Simulation summary

Calculations on the reaction TiBr4 → TiBr3* + Br* at a full inhibitor layer of butanethiol (bound by BuSH → C4H9S* + ½ H2; 6.1 per nm²) on bare Cu(111) (1.48 nm² cell, gas at 10 Pa) with transition-state theory on optB88-vdW//r2SCAN+rVV10 (remark: not checked against measurements; an inhibitor lifts off the surface, over an unknown barrier; from a constrained structure, not a true saddle; includes a rearrangement of the surface; the inhibitors move aside, over an unknown barrier; the top may be a constrained point on the way into the layer; with estimated vibrations) yield an Arrhenius activation energy at 400 °C, relative to the adsorbed state of 2.46 eV, a log10 of the rate constant from the adsorbed state in s⁻¹ at 400 °C of -6.2 and a log10 γ (γ = reaction probability per collision) at 400 °C of -19.0. Calculations on the reaction [C2H5O]* + Ru(chd)(CO)3 → [C2H5O]Ru(chd)(CO)2* + CO (Ru(chd)(CO)3 = tricarbonyl(1,3-cyclohexadiene)ruthenium) at a full inhibitor layer of ethanol (bound by EtOH → C2H5O* + ½ H2; 6.7 per nm²) on clean TiN(100) surface (in-plane cell area 1.78 nm², pressure of the gas 10 Pa) with transition-state theory on rev-vdW-DF2//r2SCAN+rVV10 (remark: not checked against measurements; from a constrained structure, not a true saddle; its electronic state is in doubt; with estimated vibrations) yield a log10 of the rate constant from the adsorbed state in s⁻¹ at 250 °C of -43.8. With transition-state theory on rev-vdW-DF2//r2SCAN+rVV10, we obtain for tetrakis(dimethylamido)hafnium adsorbed on a full inhibitor layer of pinacolborane (bound by HBpin → BC6H12O2* + ½ H2; 2.7 per nm²) on W (110), bare (in-plane cell area 1.48 nm², pressure of the gas 10 Pa) (remark: not checked against measurements; with estimated vibrations) a base-10 logarithm of the equilibrium fractional coverage of the intact adsorbate at 250 °C, without reactions of -9.7. Calculations on the reaction [C4H11O3Si]H* + Hf(NMe2)4 → [C4H11O3Si]Hf(NMe2)3* + HNMe2 (Hf(NMe2)4 = tetrakis(dimethylamido)hafnium) at a full inhibitor layer of butyltrihydroxysilane (bound by Si(nBu)(OH)3 → SiC4H11O3* + ½ H2; 5.1 per nm²) on Ru (0001), bare (in-plane cell area 1.57 nm², pressure of the gas 10 Pa) with transition-state theory on optB88-vdW//r2SCAN+rVV10 (remark: not checked against measurements; an unconfirmed saddle; with estimated vibrations) yield an Arrhenius activation energy at 250 °C, relative to the adsorbed state of 1.45 eV, a log10 of the rate constant from the adsorbed state in s⁻¹ at 250 °C of -5.4 and a log10 γ (γ = reaction probability per collision) at 250 °C of -17.2.